Computed values

With PET-OMAD-S (machine-learned potential), we obtain for Ta5NbC6 (space group C2/m) (+1.6% uniaxial strain along [100]) an elastic strain energy of 2.588 meV/atom and a tension-positive uniaxial stress of 4.785 GPa.
With PET-OMAD-S (machine-learned potential), we obtain for Y2Sc3N5 (space group C2/m, monoclinic) (-1.5% [100] uniaxial strain) an elastic strain energy of 2.856 meV/atom and a tension-positive uniaxial stress of -4.868 GPa.